Simulation summary

r2SCAN on HSE06 geometries predicts that F on O's site next to Sn on Si's site in α-quartz SiO2 (space group P3221) (charge 0, spin 1/2, about C1 symmetry, nucleus: Si with 4 O at 1.59 to 1.62 Å, 3.31 Å from the atom with the most spin) (remark: the isotropic part lacks core polarization) has an A<sub>iso</sub>(²⁹Si) of -6.24 MHz and a ²⁹Si dipolar hyperfine coupling T (A∥ = a<sub>iso</sub> + 2T) of -1.35 MHz.